Computed values

Compound, Symmetry, Case, Theory, Remark, Result
YGaN₂, "P4̄m2, tetragonal", -, SevenNet-0 (machine-learned potential), -, C44 36.82 GPa; isotropic Poisson ratio (VRH) 0.359; aggregate compressional wave velocity V_P 5.558 km s⁻¹; transverse sound velocity v_t of the polycrystalline aggregate 2.608 km s⁻¹; Debye temperature Θ_D from the average sound velocity 352.8 K
Mo₂SSe₂Te, "Pm, monoclinic", uniaxially strained by -3% along [010], HSE06@PBE, -, computed E_g 1.13 eV
GeSi7, R3m, +1.6% biaxial strain in the (0001) plane, GFN1-xTB (tight binding), doubtful: the gap is so narrow that the bands may be inverted, m_e* 0.32 m_0
CoAl, "P6₃/mmc, hexagonal", FM ordering, r2SCAN, -, magnetization M 0.44 Bohr magnetons per atom
TmCoAs, "P6₃/mmc, hexagonal", -, PBE, -, volume per atom 17.7 Å³ per atom
Sb₂TeSe, "P3m1, trigonal", -1% (0001) biaxial strain, PBE+D3(BJ), -, strain along the (0001) plane normal 1.137 %
jacutingaite (Pt₂HgSe₃), -, -, PBEsol, -, computed E_g 0.00 eV
CrF₂, "P2₁/c, monoclinic", uniaxially strained by +2.25% along [100], PBEsol, -, m_e* 2.56 m_0